First-principles data

1. GeS (space group F-43m, #216): rev-vdW-DF2 calculated electronic band gap 0.0 eV [experimental value: GeS (orthorhombic, Pnma): band gap = 1.65 eV (direct)]
2. PbF4 (space group C2/c): HSE06+D3 calculated electronic band gap 3.4 eV
3. Au4AgSn (space group C2/m, #12): r2SCAN calculated electronic band gap 0.0 eV
4. FeIrPt6 (space group I4/mmm, #139), under biaxial strain of +2% in the (001) plane: WC calculated electronic band gap 0.0 eV
5. Ta7In (space group Cmmm): BLYP calculated electronic band gap 0.0 eV
6. MgBi2Te4 (space group R-3m, #166): DD-r²SCANH calculated electronic band gap 1.2 eV
7. BeCd2Te3 (space group Cmc2_1, #36): LDA calculated electronic band gap 1.5 eV
8. SrMnSeO6 (space group P312, #149), at the lattice parameters of SrMnSO6: ωB97X calculated electronic band gap 8.6 eV
9. ordered In0.25Al0.75Sb0.25As0.75 (space group P1, #1): r²SCAN+SOC calculated electronic band gap 1.1 eV
10. PdNiInSn (space group P4mm): PBEsol+DMFT calculated electronic band gap 0.0 eV
11. ordered In0.5Ga0.5P0.25As0.25Sb0.5 (space group Amm2, #38), at the lattice parameters of Al2In2PAsSb2: r2SCAN calculated electronic band gap 0.0 eV
12. SrCoInO6 (space group P-31c, #163): r²SCAN-L calculated electronic band gap 0.0 eV
13. CsMnSb (space group P4/nmm, #129), at the lattice parameters of RbMnSb: DD-r²SCANH calculated electronic band gap 1.2 eV
14. Sr4ZnCdSi4O2S12 (space group P-4): PBEsol calculated electronic band gap 3.2 eV
15. Fr2NiF6 (space group Fm-3m, #225), under biaxial strain of -0.75% in the (001) plane: HSE06 calculated electronic band gap 4.4 eV
16. ordered LaNiSn0.5Si0.5As (space group P4mm, #99), under biaxial strain of +0.5% in the (001) plane: LDA calculated electronic band gap 0.0 eV
17. PdPt3Se8 (space group R-3, #148): HSE06 calculated electronic band gap 0.0 eV
18. MgAg2ZrSe4 (space group I-4), +1.2% biaxial strain in the (001) plane: LDA calculated electronic band gap 1.6 eV
19. ordered Cd0.2Hg0.6Mg0.2Se (space group Imm2, #44): B3LYP calculated electronic band gap 0.9 eV
20. CdGd3O (space group R-3m, #166), uniaxially strained by -2% along [0001]: r2SCAN calculated electronic band gap 0.0 eV
21. Sr4Ru2CoNiSi4 (space group C2): HSE06 calculated electronic band gap 0.0 eV
22. gray Se, sheared by +2.25% between the [0001] and [1-100] axes: HSE06+D3 calculated electronic band gap 2.1 eV [experimental value: unstrained Se (P3121): band gap = 1.8 eV (298 K)]
23. Ba2ZnGa (space group Imm2): LDA calculated electronic band gap 0.0 eV
24. BaAgAl6 (space group P4/mmm, #123), at the lattice parameters of BaAgZn6: WC calculated electronic band gap 0.0 eV